{"compound": "AsTa", "space_group": "I4_1md, No. 109", "system": "(110) in-plane biaxial strain of +3%, no out-of-plane cell relaxation", "method": "PET-OMat-S (machine-learned potential)", "lowest optical phonon at the zone centre (negative if imaginary) [cm⁻¹]": 112.2}
{"compound": "F2Pb", "system": "2D form", "method": "PET-OMAD-S (machine-learned potential)", "lowest optical phonon at the zone centre (negative if imaginary) [cm⁻¹]": 97.89}
{"compound": "AsGa3N2Sb2", "space_group": "Cm, No. 8", "method": "MACE-MPA-0 (machine-learned potential)", "lowest optical phonon at the zone centre (negative if imaginary) [cm⁻¹]": 35.18}
{"compound": "ordered K0.75Rb0.25F", "space_group": "Cmmm, No. 65", "method": "PET-MAD-S 1.6 (machine-learned potential)", "lowest optical phonon at the zone centre (negative if imaginary) [cm⁻¹]": 79.96}